Computed values

| Formula | Symmetry | Method | CIE 1976 lightness | a* value | CIELAB b* | CIELAB chroma |
|---|---|---|---|---|---|---|
| TiCr₅ | Cmmm, orthorhombic | DFT (r2SCAN) | 77 | 3 | 2 | 3 |